Computed values

InGaSe$_2$ (No. 23), +0.5% uniaxial strain parallel to [010] / PBEsol / cell length a: 6.472 Å / cell parameter along the b axis: 7.776 Å / c-axis length: 7.788 Å / volumetric mass density: 5.804 g/cm3 / mean nearest-neighbour distance: 2.660 Å / smallest first-neighbour distance of gallium: 2.444 Å
CuO (No. 64) / LAK / DOS within ~0.2 eV of E$_F$: 0.592 states/eV per atom
2H-WSe2 (P63/mmc), -1.2% biaxial strain in the (0001) plane / GFN1-xTB (tight binding) / strain-induced change in total energy: 3.488 meV per atom / average in-plane normal stress (+ tensile, − compressive): -2.538 GPa
CaHF (No. 216) / TPSS / directional harmonic mean hole mass ⟨1/m$_h$*⟩⁻¹: 2.234 m₀
NaSb (P63/mmc) / AM05 (remark: doubtful: it includes the strain energy of another functional's geometry) / formation energy per atom: 0.39 eV atom⁻¹ [measured: NaSb (P21/c): formation enthalpy = -66.2 kJ/mol]
MgZnTe$_2$ (No. 115), +2% (001) biaxial strain / PET-MAD-S 1.6 (machine-learned potential) / volume per atom: 31.5 Å^3/atom
CsMnI$_3$ (No. 194), +1% (0001) biaxial strain / r2SCAN / cell length a: 8.368 Å / c-axis length: 6.926 Å / volumetric mass density: 4.495 g/cm3 / mean nearest-neighbour distance: 3.167 Å / smallest first-neighbour distance of manganese: 2.912 Å / longest Mn–neighbour distance in the first coordination sphere: 2.912 Å [measured: unstrained CsMnI3 (P63/mmc): a = 8.18, c = 6.95 Å (single crystal, X-ray diffraction)]
Ba$_3$ZrTi$_2$O$_9$ (No. 123) / PBEsol / electron effective mass: 0.64 m₀
Tl$_4$Ga$_4$SSe$_7$ (No. 156) / PBE+D3(BJ) / volume per atom: 27.0 Å^3/atom
Ag$_3$Ni (No. 221) / PBE / mean Fermi velocity ⟨v$_F$⟩: 4.716 10⁵ m/s / modulus of rigidity (Hill average): 28.55 GPa / Hill-averaged Young's modulus: 78.98 GPa / elastic stiffness coefficient c$_{11}$: 128.2 GPa / elastic stiffness coefficient c$_{12}$: 105.0 GPa / elastic stiffness coefficient c$_{44}$: 51.31 GPa
ScAlO$_3$ (No. 155), at 2 GPa / PBEsol / cell length a: 5.055 Å / c-axis length: 13.51 Å / volumetric mass density: 3.996 g/cm3 / mean nearest-neighbour distance: 1.949 Å / smallest first-neighbour distance of aluminum: 1.905 Å / longest Al–neighbour distance in the first coordination sphere: 1.987 Å [measured: ScAlO3 (perovskite, Pnma) at ambient pressure: density = 4.28 g/cm³]
SnSi$_5$N$_8$ (No. 166) / PET-OMat-S (machine-learned potential) / K$_0$: 253 GPa
GeSi$_3$O$_8$ (No. 5) / LDA / formation energy per atom: -2.71 eV atom⁻¹
Pb2YInSe5 (Cmc21) / HSE06@PBE / calculated band gap E$_g$: 1.90 eV
ilmenite-type MnGeO3 (R-3), -1% uniaxial strain along [0001] / PBEsol (remark: doubtful) / directional harmonic mean hole mass ⟨1/m$_h$*⟩⁻¹: 2.349 m₀
MnFe2Al (I4/mmm), at 3 GPa / LDA / largest on-site spin moment: 2.006 μ_B
InBP$_2$ (No. 156), lattice parameters set to GaBP$_2$ values / PBEsol / DOS within ~0.2 eV of E$_F$: 0.200 states/eV per atom / mean Fermi velocity ⟨v$_F$⟩: 3.779 10⁵ m/s
BiSbS3, sheet, +1.5% uniaxial strain in its plane, at right angles to a shortest lattice vector, other dimensions held / PBEsol (remark: doubtful) / electron affinity χ: 5.39 eV
BaTiTe$_2$H$_2$ (No. 25), +0.75% (100) biaxial strain / HSE03 / calculated band gap E$_g$: 0.47 eV
MgSc$_2$V$_2$Cd (No. 65), +0.8% (001) biaxial strain / MACE-MPA-0 (machine-learned potential) / volume per atom: 19.8 Å^3/atom
Fe$_3$Co$_7$ (No. 38), -1% (001) biaxial strain / EAM (force field) / volume per atom: 11.1 Å^3/atom
TiO2 (P3221) / HSE06 / calculated direct band gap: 5.148 eV [measured: TiO2 (anatase, I41/amd): smallest direct gap = 3.5 eV]
BiSbTe$_3$, two-dimensional structure / r2SCAN / valence band maximum below the vacuum level: 5.36 eV
ZnTe / PBEsol / K$_0$: 50 GPa [measured: bulk modulus = 50 GPa]
Sr2ScNbO6 (Pmm2) / MACE-MPA-0 (machine-learned potential) / formation energy per atom: -3.19 eV atom⁻¹
BaNiF$_4$ (No. 36) / vdW-DF / net magnetic moment μ: 0.33 μB per atom
TaNbMo$_2$As$_4$ (No. 6), -1.2% (001) biaxial strain / PET-OMat-S (machine-learned potential) / strain-induced change in total energy: 3.381 meV per atom / average in-plane normal stress (+ tensile, − compressive): -2.659 GPa
CoFe (No. 74), +0.8% (001) biaxial strain / PBEsol / cell length a: 2.807 Å / cell parameter along the b axis: 3.980 Å / c-axis length: 7.891 Å / volumetric mass density: 8.648 g/cm3 / mean nearest-neighbour distance: 2.409 Å / smallest first-neighbour distance of cobalt: 2.409 Å [measured: unstrained CoFe (phase not stated): density = 8031 kg/m³]
CsRbPdIBr5 (Imm2) / rev-vdW-DF2 / lowest zone-center optical phonon frequency (negative if imaginary): 28.02 1/cm
Mn$_3$Ga (No. 11) / PBE / cell length a: 5.034 Å / cell parameter along the b axis: 4.219 Å / c-axis length: 5.315 Å / volumetric mass density: 7.830 g/cm3 / mean nearest-neighbour distance: 2.474 Å / angle between the a and c axes of the conventional cell: 118.2 deg [measured: Mn3Ga (tetragonal, I4/mmm): density = 7184 kg/m³ (300 K, from X-ray cell)]
Cu2AlGaO4 (P-3m1) / LDA / volume per atom: 10.2 Å^3/atom
Ca5OSe4 (I4/mmm), at 4 GPa / optB88-vdW / calculated band gap E$_g$: 1.81 eV